Calculated properties

With r2SCAN meta-GGA, we obtain for a Zn atom (bonded to 5 O; to 4 O without the defect; 2.64 Å from the defect) at interstitial H (charge -1; as a hydroxyl; nearest metals Zn at 2.4 Å, Ga at 2.4 Å, Zn at 2.4 Å, Zn at 2.6 Å and Ga at 3.2 Å) in amorphous Ga-Zn mixed oxide with a molar Ga-to-Zn ratio of 1:1 (remark: not checked against measurements; a learned potential made the glass; metals trap two of the electrons; includes a lasting rearrangement of the glass; without the cell's charged background, about 0.2 eV higher per unit of positive charge; with the core hole its sign may differ) a Zn 1s binding energy shift without final-state effects, relative to the Zn average in the defect-free film of -0.40 eV and an initial-state zinc 1s core-electron binding energy minus that of the same atom without the defect of -0.40 eV.
With r2SCAN meta-GGA, we obtain for a Zn atom (bonded to 4 O; 3.99 Å from the defect) at an O vacancy holding two H (charge +2; as one H on metal and a hydroxyl; the missing O was bonded to 1 Ga and 3 Zn; nearest metals Ga at 1.7 Å, Zn at 2.3 Å, Zn at 2.8 Å, Zn at 3.0 Å and Zn at 3.4 Å) in amorphous Ga-Zn mixed oxide with a molar Ga-to-Zn ratio of 1:2 (remark: not checked against measurements; a learned potential made the glass; without the cell's charged background, about 0.2 eV higher per unit of positive charge; with the core hole its sign may differ) a Zn 1s binding energy shift without final-state effects, relative to the Zn average in the defect-free film of -0.07 eV and an initial-state zinc 1s core-electron binding energy minus that of the same atom without the defect of 0.03 eV.
With r2SCAN meta-GGA, we obtain for a Zn atom (neighbours O at 1.96, 2.00, 2.03 and 2.04 Å; nearest metal Zn at 2.60 Å; 2.56 Å from the defect) at interstitial H (charge +1; as a hydroxyl; nearest metals Zn at 2.5 Å, Zn at 2.6 Å, Zn at 2.6 Å, Zn at 2.7 Å and Zn at 2.9 Å) in amorphous In-Zn mixed oxide with a molar In-to-Zn ratio of 1:2 (remark: not checked against measurements; a learned potential made the glass; without the cell's charged background, about 0.2 eV higher per unit of positive charge; with the core hole its sign may differ) a Zn 1s binding energy shift without final-state effects, relative to the Zn average in the defect-free film of 0.41 eV and an initial-state zinc 1s core-electron binding energy minus that of the same atom without the defect of 0.22 eV.
With r2SCAN meta-GGA, we obtain for a Zn atom (bonded to 4 O; 3.52 Å from the defect) at interstitial H (charge -1; as H on metal; nearest metals Zn at 1.6 Å, Zn at 1.7 Å, In at 3.0 Å, Zn at 3.0 Å and In at 3.1 Å) in amorphous In-Zn mixed oxide with a molar In-to-Zn ratio of 1:3 (remark: not checked against measurements; a learned potential made the glass; the structure isn't a minimum in HSE06; usually not the lowest form at this charge; without the cell's charged background, about 0.2 eV higher per unit of positive charge; with the core hole its sign may differ) a Zn 1s binding energy shift without final-state effects, relative to the Zn average in the defect-free film of -0.04 eV and an initial-state zinc 1s core-electron binding energy minus that of the same atom without the defect of -0.16 eV.
Calculations on a Zn atom (bonded to 4 O; 3.85 Å from the defect) at an O vacancy holding two H (charge 0; as two H on metals; the missing O was bonded to 3 In and 1 Zn; nearest metals In at 2.0 Å, Zn at 2.3 Å, In at 2.5 Å, In at 2.5 Å and Zn at 2.6 Å) in amorphous InGaZnO_x (In/Ga/Zn molar ratio 2/1/3) with r2SCAN meta-GGA (remark: not checked against measurements; a learned potential made the glass; with the core hole its sign may differ) yield a Zn 1s binding energy shift without final-state effects, relative to the Zn average in the defect-free film of -0.08 eV and an initial-state zinc 1s core-electron binding energy minus that of the same atom without the defect of 0.01 eV.
With r2SCAN meta-GGA, we obtain for a Zn atom (bonded to 4 O; to 5 O without the defect; 2.26 Å from the defect) at interstitial H (charge -1; as a hydroxyl; nearest metals Zn at 2.3 Å, Zn at 2.3 Å, Zn at 2.4 Å, Zn at 2.6 Å and Zn at 2.9 Å) in amorphous Ga-Zn mixed oxide with a molar Ga-to-Zn ratio of 1:5 (remark: not checked against measurements; a learned potential made the glass; it may ionize in a larger cell; metals trap two of the electrons, and in HSE06 such forms are almost never as stable as charge +1; includes a lasting rearrangement of the glass; without the cell's charged background, about 0.2 eV higher per unit of positive charge; with the core hole its sign may differ) a Zn 1s binding energy shift without final-state effects, relative to the Zn average in the defect-free film of -0.30 eV and an initial-state zinc 1s core-electron binding energy minus that of the same atom without the defect of 0.25 eV.
With r2SCAN meta-GGA, we obtain for a Zn atom (bonded to 4 O; to 5 O without the defect; 3.67 Å from the defect) at interstitial H (charge -1; as H on metal; nearest metals Zn at 1.6 Å, Zn at 1.6 Å, Zn at 2.6 Å, Zn at 2.7 Å and Zn at 2.9 Å) in amorphous In-Zn mixed oxide with a molar In-to-Zn ratio of 1:5 (remark: not checked against measurements; a learned potential made the glass; the structure isn't a minimum in HSE06; usually not the lowest form at this charge; includes a lasting rearrangement of the glass; without the cell's charged background, about 0.2 eV higher per unit of positive charge; with the core hole its sign may differ) a Zn 1s binding energy shift without final-state effects, relative to the Zn average in the defect-free film of -0.38 eV and an initial-state zinc 1s core-electron binding energy minus that of the same atom without the defect of 0.20 eV.
Calculations on a Zn atom (neighbours O at 1.98, 2.01, 2.08 and 2.12 Å; H at 1.68 Å; nearest metal Zn at 2.74 Å; 1.68 Å from the defect) at an O vacancy holding one H (charge -1; as H on metal; the missing O was bonded to 1 In, 1 Ga and 1 Zn; nearest metals Ga at 1.5 Å, In at 1.9 Å, Zn at 2.4 Å, Ga at 3.4 Å and Ga at 3.6 Å) in amorphous InGaZnO_x (In/Ga/Zn molar ratio 2/1/1) with r2SCAN meta-GGA (remark: not checked against measurements; a learned potential made the glass; it may ionize in a larger cell; metals trap two of the electrons, and in HSE06 such forms are almost never as stable as charge +1; without the cell's charged background, about 0.2 eV higher per unit of positive charge; with the core hole its sign may differ) yield a Zn 1s binding energy shift without final-state effects, relative to the Zn average in the defect-free film of -0.13 eV and an initial-state zinc 1s core-electron binding energy minus that of the same atom without the defect of 0.15 eV.
With r2SCAN meta-GGA, we obtain for a Zn atom (with a share of the trapped electrons; neighbours O at 1.92, 1.99 and 2.04 Å; nearest metal Zn at 2.51 Å; 1.68 Å from the defect) at an O vacancy (charge 0; the missing O was bonded to 1 In, 1 Ga and 2 Zn; nearest metals Zn at 1.7 Å, In at 1.7 Å, Zn at 1.8 Å, Ga at 2.4 Å and Ga at 3.6 Å) in amorphous InGaZnO_x (In/Ga/Zn molar ratio 1/4/1) (remark: not checked against measurements; a learned potential made the glass; with the core hole its sign may differ) a Zn 1s binding energy shift without final-state effects, relative to the Zn average in the defect-free film of 0.86 eV and an initial-state zinc 1s core-electron binding energy minus that of the same atom without the defect of 0.87 eV.
With r2SCAN meta-GGA, we obtain for a Zn atom (bonded to 3 O; to 4 O without the defect; 1.68 Å from the defect) at an O vacancy (charge 0; the missing O was bonded to 2 In and 2 Zn; nearest metals In at 1.7 Å, Zn at 1.7 Å, In at 2.4 Å, Zn at 2.7 Å and Zn at 3.1 Å) in amorphous InGaZnO_x (In/Ga/Zn molar ratio 5/1/6) (remark: not checked against measurements; a learned potential made the glass; with the core hole its sign may differ) a Zn 1s binding energy shift without final-state effects, relative to the Zn average in the defect-free film of 0.69 eV and an initial-state zinc 1s core-electron binding energy minus that of the same atom without the defect of 0.75 eV.
Calculations on a Zn atom (bonded to 4 O; 3.82 Å from the defect) at an O vacancy with one H 2.3 Å away (charge -1; as H on metal; the missing O was bonded to 2 Ga and 1 Zn; the metals nearest to the vacant site are Zn at 1.2 Å, Ga at 1.7 Å, Ga at 2.5 Å, Ga at 3.0 Å and Ga at 3.1 Å) in amorphous Ga-Zn mixed oxide with a molar Ga-to-Zn ratio of 2:1 with r2SCAN meta-GGA (remark: not checked against measurements; a learned potential made the glass; metals trap two of the electrons; without the cell's charged background, about 0.2 eV higher per unit of positive charge; with the core hole its sign may differ) yield a Zn 1s binding energy shift without final-state effects, relative to the Zn average in the defect-free film of -0.09 eV and an initial-state zinc 1s core-electron binding energy minus that of the same atom without the defect of 0.04 eV.
Calculations on a Zn atom (bonded to 4 O; 1.72 Å from the defect) at an O vacancy (charge +2; the missing O was bonded to 1 Ga and 3 Zn; nearest metals Zn at 1.7 Å, Ga at 2.3 Å, Ga at 2.6 Å, Zn at 2.8 Å and Zn at 2.8 Å) in amorphous InGaZnO_x (In/Ga/Zn molar ratio 1/3/6) with r2SCAN meta-GGA (remark: not checked against measurements; a learned potential made the glass; includes a lasting rearrangement of the glass; without the cell's charged background, about 0.2 eV higher per unit of positive charge; with the core hole its sign may differ) yield a Zn 1s binding energy shift without final-state effects, relative to the Zn average in the defect-free film of 0.52 eV and an initial-state zinc 1s core-electron binding energy minus that of the same atom without the defect of 0.17 eV.
With r2SCAN meta-GGA, we obtain for a Zn atom (bonded to 4 O; 3.53 Å from the defect) at interstitial H (charge -1; as a hydroxyl; nearest metals Zn at 2.4 Å, Zn at 2.6 Å, In at 2.7 Å, In at 2.8 Å and In at 2.8 Å) in amorphous In-Zn mixed oxide with a molar In-to-Zn ratio of 2:1 (remark: not checked against measurements; a learned potential made the glass; it may ionize in a larger cell; metals trap two of the electrons, and in HSE06 such forms are almost never as stable as charge +1; without the cell's charged background, about 0.2 eV higher per unit of positive charge; with the core hole its sign may differ) a Zn 1s binding energy shift without final-state effects, relative to the Zn average in the defect-free film of -0.19 eV and an initial-state zinc 1s core-electron binding energy minus that of the same atom without the defect of 0.11 eV.
Calculations on a Zn atom (bonded to 4 O; 2.84 Å from the defect) at interstitial H (charge -1; as a hydroxyl; nearest metals Ga at 2.4 Å, Ga at 2.8 Å, Zn at 2.8 Å, In at 2.9 Å and In at 3.1 Å) in amorphous InGaZnO_x (In/Ga/Zn molar ratio 2/3/1) with r2SCAN meta-GGA (remark: not checked against measurements; a learned potential made the glass; it may ionize in a larger cell; metals trap two of the electrons, and in HSE06 such forms are almost never as stable as charge +1; includes a lasting rearrangement of the glass; without the cell's charged background, about 0.2 eV higher per unit of positive charge; with the core hole its sign may differ) yield a Zn 1s binding energy shift without final-state effects, relative to the Zn average in the defect-free film of -0.25 eV and an initial-state zinc 1s core-electron binding energy minus that of the same atom without the defect of 0.02 eV.
Calculations on a Zn atom (neighbours O at 1.93, 1.97 and 2.01 Å; H at 1.65 Å; nearest metal Zn at 2.77 Å; 1.65 Å from the defect) at interstitial H (charge -1; as H on metal; nearest metals Zn at 1.6 Å, Ga at 1.7 Å, Ga at 3.5 Å, In at 3.5 Å and In at 3.6 Å) in amorphous InGaZnO_x (In/Ga/Zn molar ratio 1/1/2) with r2SCAN meta-GGA (remark: not checked against measurements; a learned potential made the glass; usually not the lowest form at this charge; without the cell's charged background, about 0.2 eV higher per unit of positive charge; with the core hole its sign may differ) yield a Zn 1s binding energy shift without final-state effects, relative to the Zn average in the defect-free film of 0.15 eV and an initial-state zinc 1s core-electron binding energy minus that of the same atom without the defect of -0.07 eV.